DFT results

4-atom Rh cluster on CH3-covered Si(111) with full coverage of one CH3 on each top-layer Si atom, lowest flat-lying form by r2SCAN+rVV10 (remark: may include a change of the surface itself; an atom lies within the surface; the lowest form lies wholly beneath the top layer; the flat form isn't level) => d_min(Rh-Rh) in the cluster 2.79 Å, shortest adsorbate–Si(surface) distance 2.36 Å, binding energy of the cluster to the surface, relative to the free cluster in the same frozen geometry (positive if bound) 16.76 eV